Calculated properties

β-Ga2O3 (C2/m), Te on O's site, on the O site with 4 Ga neighbours at a mean 2.01 Å, net spin 0 μB at charge +6 and 1 μB at charge +5, in a metastable form at charge +5 by HISS (remark: it has rearranged away from the named sites; the same atoms are lower as another defect; one charge is never the lowest (negative U); an unsure charge correction; such values missed their lab check) -> E_abs for electron photoemission to the conduction band from q = +5 (vertical) 4.98 eV
monoclinic HfO2 (P21/c), La on Hf's site, net spin 2 μB at charge +1 and 1 μB at charge 0 by DD-r2SCAN (remark: the same atoms are lower as another defect; the host also self-traps holes; such values missed their lab check) -> vertical photoionization energy for hole emission from charge state +1 2.25 eV
ZnGaInO₄ (P2/m), vacancy–Mg defect pair (VO–MgZn), no cation disorder, O site with first shell of 3 In + 1 Zn at mean distance 2.12 Å, net spin moment 0 μB in charge state +2 and 1 μB in charge state +1 by HISS (remark: one charge is never the lowest (negative U); the pair isn't bound at some charges; such values missed their lab check) -> E_abs for electron photoemission to the conduction band from q = +1 (vertical) 1.89 eV, vertical transition energy for radiative hole capture, initial charge state +1 2.15 eV
monoclinic ZrO₂ (P2₁/c), Al on the Zr site (AlZr), total magnetic moment 2 μB for q = +1 and 1 μB for q = 0 by r²SCAN (remark: the same atoms are lower as another defect; the host also self-traps holes; such energies were too low in their lab check) -> vertical photoionization energy for hole emission from charge state +1 0.77 eV
beta-Si₃N₄, Au at an interstitial site (Auᵢ), total magnetic moment 1 μB for q = -2 and 0 μB for q = -3 by HISS (remark: one charge is never the lowest (negative U); such values missed their lab check) -> E_abs for electron photoemission to the conduction band from q = -3 (vertical) 2.06 eV, vertical transition energy for radiative hole capture, initial charge state -3 4.56 eV
α-quartz SiO2 (P3221), interstitial Pt, net spin 0 μB at charge 0 and 1 μB at charge -1 by HISS (remark: one charge is never the lowest (negative U); such values missed their lab check) -> E_abs for electron photoemission to the conduction band from q = -1 (vertical) 3.83 eV, vertical transition energy for radiative hole capture, initial charge state -1 5.15 eV